We ran LDA on Ge1 O7 Si1 Y2 (P4$_{3}$, #78) (remark: doubtful: it includes the strain energy of another functional's geometry) and found that its formation enthalpy is -3.3 eV atom⁻¹.
When a Sb-on-Te substitution (site 3 of 4) in a sheet of Hf5 Se6 Te4 (1 in 8) is calculated with BEEF-vdW (remark: doubtful), the electron work function is 5.4 eV.
We ran r2SCAN on a neutral Ag-on-Rh antisite in Mg4Rh2Ag3 (P-3m1) (36-atom cell) and found that its mean outward displacement of first-shell atoms from the defect site is 0.042 Å and its max. displacement of host atoms is 0.110 Å.
When C1 Ge2 Si5 (Cm, #8) is calculated with PET-OMat-S (machine-learned potential), the average volume per atom is 19 Å³ per atom.
When substitutional Mg (12-fold site) in A15 W (1 in 32) is calculated with HSE06, the energy of substitution is 2.2 eV.
We ran r2SCAN+SOC on the (001) surface of Zr2ZnN (Cmcm) (4.4 Å film) and found that its computed electronic band gap is 0.0 eV.
We ran HSE06 on Mn1 Pt1 Se4 (C2/m, #12) (remark: not the ground state; doubtful: the moment doesn't fit the electron count, so bands are partly filled on this k-mesh) and found that its computed E$_{gap}$ (HOMO-LUMO) is 0.000 eV and its largest single-site spin moment (m$_{max}$) is 3.851 Bohr magnetons.
We ran SOGGA11 on a neutral La monovacancy in Au4 La1 Mg1 Zn2 (R$\bar{3}$m, #166) (32-atom cell) and found that its near-Fermi-level density of states (DOS, window half-width ≈ 0.4 eV) is 0.416 states/eV per atom.
When a vanadium-on-Cd substitution in Cd2 Hg1 Te3 (C2, #5) (12.5% V) is calculated with HSE06, the computed largest eigenvalue gap in the neighborhood of the Fermi level is 1.210 eV, the computed E$_{gap}$ (HOMO-LUMO) is 1.210 eV, the total spin moment per cell is 3 Bohr magnetons and the largest single-site spin moment (m$_{max}$) is 2.618 Bohr magnetons.
When the Ba1 Cu2 Rh1 (11$\bar{2}$0) surface (R$\bar{3}$m, #166) (8.5 Å film) is calculated with SCAN+rVV10, the electron work function is 3.3 eV.
We ran r2SCAN on a Rb-on-Sr substitution in Cu3 O5 Sr2 (Cmmm, #65) (1 in 8) and found that its near-Fermi-level density of states (DOS, window half-width ≈ 0.4 eV) is 0.265 states/eV per atom.
When a 2D sheet of S4 Sc1 Ta1 (P2/m, #10) (2 layers) is calculated with r2SCAN+D3(BJ), the computed E$_{g}$ (direct) is 0.393 eV.